Calculated properties

compound & system & method & remark & result \\
\hline
amorphous HfO2 with 6.7 OH per nm² & reaction O-H* + Hf(NMe2)4 → O-Hf(NMe2)3* + HNMe2 (Hf(NMe2)4 = tetrakis(dimethylamido)hafnium) at a full inhibitor layer of (dimethylamino)trimethylsilane (bound by SiMe3(NMe2) + H* → SiC3H9* + C2H7N; 2.5 per nm²), 1.19 nm² cell, gas at 10 Pa & transition-state theory on HSE06-D3(BJ)//r2SCAN+rVV10 & not checked against measurements; a surface atom is drawn up, over an unknown barrier; one patch of a glass that a learned potential made; the top may be a constrained point on the way into the layer; with estimated vibrations & log10 of the reverse rate constant in s⁻¹ (250 °C) 5.9 \\
clean Ru(0001) surface & reaction HfCl4 → HfCl3* + Cl* at a full inhibitor layer of butylamine (bound by BuNH2 → C4H10N* + ½ H2; 2.5 per nm²), supercell area 1.57 nm², p_gas = 10 Pa & transition-state theory on optB88-vdW//r2SCAN+rVV10 & not checked against measurements; the inhibitors move aside, over an unknown barrier; with estimated vibrations & log10 of the reverse rate constant in s⁻¹ (250 °C) 10.0; log10 of the reaction probability per collision (250 °C) -0.9 \\
NH2/NH-terminated amorphous Si3N4 (4.3 NH2/nm², 4.3 NH/nm²) & reaction BuNH2 → C4H11N* (in which the surface's N-Si bond parts; BuNH2 = butylamine), supercell area 1.16 nm², p_gas = 10 Pa & transition-state theory on rev-vdW-DF2//r2SCAN+rVV10 & this method missed its lab check on sticking probabilities; its edge-sharing tetrahedra may be unusually reactive; one patch of a glass that a learned potential made; other bonds change too; the slab has a lower form & log10 of the reverse rate constant in s⁻¹ (250 °C) -1.2 \\
a-SiO2 (4.1 OH/nm²) & reaction O-H* + MoF6 → O-MoF5* + HF at a full inhibitor layer of bis(dimethylamino)dimethylsilane (bound by SiMe2(NMe2)2 + H* → SiC4H12N* + C2H7N; 2.1 per nm²), less one molecule per cell,, supercell area 1.45 nm², p_gas = 10 Pa & transition-state theory on HSE06-D3(BJ)//r2SCAN+rVV10 & not checked against measurements; one patch of a glass that a learned potential made; the reference layer relaxed to a lower form; the slab has a lower form; with estimated vibrations & log10 of the reverse rate constant in s⁻¹ (400 °C) 5.5; log10 of the reaction probability per collision (400 °C) -9.4 \\
bare W(110) & reaction AlMe3 → C3H8Al* + H* (by C-H scission; AlMe3 = trimethylaluminium) at a full inhibitor layer of butanethiol (bound by BuSH → C4H9* + S* + ½ H2; 2.7 per nm²), 1.48 nm² cell, gas at 10 Pa & transition-state theory on rev-vdW-DF2//r2SCAN+rVV10 & not checked against measurements; its electronic state is in doubt; the inhibitors move aside, over an unknown barrier; with estimated vibrations & log10 of the reverse rate constant in s⁻¹ (250 °C) -2.8 \\
clean Mo(110) surface & reaction C2H3O* → CH3* + CO* at a full inhibitor layer of acetic acid (bound by AcOH → C2H3O* + O* + ½ H2; 3.9 per nm²), simulation cell cross-section 1.54 nm² & transition-state theory on optB88-vdW//r2SCAN+rVV10 & r2SCAN+rVV10 missed its lab check on layers' densities and losses; the products may lie far above their lowest places & log10 of the reverse rate constant in s⁻¹ (250 °C) 9.8 \\
clean Cu(111) surface & reaction [C5H7O2]* + Hf(NEtMe)4 → NEtMe* + [C5H7O2]Hf(NEtMe)3* (Hf(NEtMe)4 = tetrakis(ethylmethylamido)hafnium) at a full inhibitor layer of acetylacetone (enol) (bound by Hacac → C5H7O2* + ½ H2; 2.7 per nm²), less one molecule per cell,, supercell area 1.48 nm², p_gas = 10 Pa & transition-state theory on optB88-vdW//r2SCAN+rVV10 & not checked against measurements; a product has no bond to the surface, and might desorb; from a constrained structure, not a true saddle; with estimated vibrations & log10 of the reverse rate constant in s⁻¹ (250 °C) 2.8 \\
clean TiN(100) & reaction [C4H7O]* + MoO2Cl2 → Cl* + [C4H7O]MoO2Cl* at a full inhibitor layer of butanal (bound by butanal → C4H7O* + ½ H2; 5.6 per nm²), supercell area 1.78 nm², p_gas = 10 Pa & transition-state theory on optB88-vdW//r2SCAN+rVV10 & not checked against measurements; from a constrained structure, not a true saddle; the top may be a constrained point on the way into the layer; with estimated vibrations & log10 of the reverse rate constant in s⁻¹ (400 °C) -0.3 \\
a-Al2O3 (7.2 OH/nm²) & reaction B2H6 → B2H6* (in which its B-H bond parts), supercell area 1.11 nm², p_gas = 10 Pa & transition-state theory on rev-vdW-DF2//r2SCAN+rVV10 & this method missed its lab check on sticking probabilities; one patch of a glass that a learned potential made; other bonds change too; the slab has a lower form; with estimated vibrations & log10 of the reverse rate constant in s⁻¹ (250 °C) 4.8 \\